Simulation summary

Calculations on potassium vanadium trioxide (KVO3) (C2/m) with r2SCAN+U yield a net spin moment of 0.00 Bohr magnetons per atom. Calculations on RbMnO2 (Pnma) with PBE yield a net spin moment of 0.00 Bohr magnetons per atom. Calculations on Cs5CuO2Se (P4/mmm) with r2SCAN+rVV10 yield a net spin moment of 0.00 Bohr magnetons per atom. Calculations on CsKPt3Se4 (C2/c) with r2SCAN+rVV10 yield a net spin moment of 0.00 Bohr magnetons per atom. Calculations on BaBiCuS3 (Cmcm) with r²SCAN yield a net spin moment of 0.00 Bohr magnetons per atom. With r²SCAN, we obtain for Rb3NaO (P63/mmc) a net spin moment of 0.00 Bohr magnetons per atom. With PBE, we obtain for WSi2N4 (P63/mmc) a net spin moment of 0.00 Bohr magnetons per atom. Calculations on Fe7Ge (Fm-3m) with r²SCAN yield a net spin moment of 2.36 Bohr magnetons per atom. Calculations on LiB2H6 (P2) with PBE yield a net spin moment of 0.00 Bohr magnetons per atom. With PBE, we obtain for arsenious oxide (As2O3) (P21/c) a net spin moment of 0.00 Bohr magnetons per atom. With r2SCAN+U, we obtain for Sr2FeCrO6 (I4mm) a net spin moment of 0.60 Bohr magnetons per atom. Calculations on CsNaHgTe2 (I-4m2) with r²SCAN yield a net spin moment of 0.00 Bohr magnetons per atom. Calculations on Na4Tl9Bi3 (Pm-3m) with r²SCAN yield a net spin moment of 0.00 Bohr magnetons per atom. Calculations on InGaTe2 (C2/m) with r²SCAN yield a net spin moment of 0.00 Bohr magnetons per atom. With r2SCAN+rVV10, we obtain for UCI (C2/m) a net spin moment of 0.00 Bohr magnetons per atom. Calculations on YHf2SbO8 (P1) with r²SCAN yield a net spin moment of 0.00 Bohr magnetons per atom. With r²SCAN, we obtain for TiFeSi (Pnma) a net spin moment of 0.00 Bohr magnetons per atom. With r²SCAN, we obtain for LiLa2Mg (Fm-3m) (remark: the magnetic order is undecided) a net spin moment of 0.19 Bohr magnetons per atom. With PBE, we obtain for Ca2Pt (Pa-3) a net spin moment of 0.00 Bohr magnetons per atom. Calculations on TaFe2Co (F-43m) with r²SCAN yield a net spin moment of 1.47 Bohr magnetons per atom. With HSEsol, we obtain for monoclinic sodium metathioantimonite a net spin moment of 0.00 Bohr magnetons per atom. With r²SCAN, we obtain for LiCaCuF6 (R-3) a net spin moment of 0.00 Bohr magnetons per atom. With r2SCAN+rVV10, we obtain for Tl2BeCl4 (I-42m) a net spin moment of 0.00 Bohr magnetons per atom. With PBEsol, we obtain for Li2Co3 (P4/nmm) (remark: the magnetic order is undecided) a net spin moment of 0.00 Bohr magnetons per atom.